rev-vdW-DF2 run on Mo(N(CH3)2)3 adsorbed on Mo(321) precovered with 7.2 C per nm², 1.67 nm² cell (remark: the surface itself rearranges) finished: shortest bond from adsorbate Mo to surface Mo = 2.85 Å, shortest N-Mo distance (adsorbate N, surface Mo) = 2.13 Å, maximum Mo–N bond distance in the adsorbate = 2.30 Å, maximum C–N bond distance in the adsorbate = 1.48 Å